Within a mean-field microkinetic model on optB88-vdW//rev-vdW-DF2 (worse than guessing on published processes), thermal ALD of Cu on the (111) surface of Cu from Cu(P(CH3)3)(C5H5), then HCOOH (doses: 10 Pa for 2 s then 100 Pa for 10 s, with 5 s purges) (remark: this model missed its lab check; the precursor already loosens a ligand as it lands; the model has no sink for the precursor's carbon, so any that stays limits growth; no growth of Cu; that may be false, as this functional puts deposition too far uphill) is found to have a net Cu atom uptake per ALD cycle at 100 °C of 0.066 atoms/nm².